Computed values

Formula & Case & Method & Remark & Largest displacement of a host atom (in the cell, from all its F atoms together) [Å] & Strain energy of the host lattice (in the cell, from all its F atoms together) [eV] \\
\hline
transition state for diffusion of F into the Si/Ti-terminated C54-TiSi2(131) surface & axes a < b < c, the most weakly bound atom of an adsorbed layer of 5.4 F atoms/nm² (4 per cell), with the others left on the surface, between its most stable site on the surface and that up to 2.15 Å deep & rev-vdW-DF2 & the saddle leads to a state with a displaced host atom & 1.31 & 2.12 \\